Simulation summary

Formula  Space group  Method  Result
ZnCoIrO6  P-31c  r²SCAN+U  electric field gradient (EFG) V_zz at cobalt nuclei -0.44 ×10²¹ V/m²
V4Mo3Ir  P4/mmm  DFT (r2SCAN)  electric field gradient (EFG) V_zz at iridium nuclei 1.76 ×10²¹ V/m²; iridium electric field gradient (EFG) asymmetry parameter 0.00